SbGaF6 (No. 148) was studied in EV93 (remark: doubtful), where its me* equals 0.87 mₑ.